First-principles data

GGA-PBEsol run on tetragonal RhCu (space group I4₁/amd) finished: ΔHf = 0.09 eV per atom
r²SCAN run on cubic TiRhAs (space group F4̄3m) finished: ΔHf = -1.02 eV per atom
DFT-LDA run on monoclinic Sn₃Se₄Te₂ (space group C2/m) (remark: doubtful: it includes the strain energy of another functional's geometry) finished: ΔHf = -0.19 eV per atom
rVV10 run on monoclinic ZrSn₃Te₇Se (space group Pm) finished: ΔHf = -0.29 eV per atom
HSE run on hexagonal V₃CrB₈ (space group P6/mmm) finished: ΔHf = -0.67 eV per atom
PET-OMat-S (machine-learned potential) run on orthorhombic Li₅AuCu₄ (space group Cmmm) finished: ΔHf = -0.16 eV per atom
SevenNet-l3i5 (machine-learned potential) run on Pb2HgSn3S6 (space group C2/m) finished: ΔHf = -0.40 eV per atom
GGA-PBEsol run on tetragonal In₂GaAlP₄ (space group I4̄2m) finished: ΔHf = -0.33 eV per atom
RPA@r2SCAN run on CaO2 (space group Cmcm) (remark: doubtful: it includes the strain energy of another functional's geometry) finished: ΔHf = -2.13 eV per atom [measured: CaO2 (I4/mmm): formation enthalpy -157.5 kcal/mol, or -2.277 eV/atom]
GGA-PBEsol run on Zn4Se3Te (space group Cm) finished: ΔHf = -0.58 eV per atom
r²SCAN run on rhombohedral CaBa₂Br₆ (space group R3̄m) (remark: doubtful: it includes the strain energy of another functional's geometry) finished: ΔHf = -2.47 eV per atom
DFT-LDA run on cubic TiNi₄Cu (space group F4̄3m) finished: ΔHf = -0.28 eV per atom
GGA-PBEsol run on PbGe2Si7 (space group R3m) finished: ΔHf = 0.14 eV per atom
GGA-PBEsol run on NaAlPoTe (space group Ima2) finished: ΔHf = -0.54 eV per atom
DFT-LDA run on CuAgZnSiTe4 (space group I-4) finished: ΔHf = -0.11 eV per atom
HSE run on Zr2PdSi2 (space group Immm) (remark: doubtful: it includes the strain energy of another functional's geometry) finished: ΔHf = -1.06 eV per atom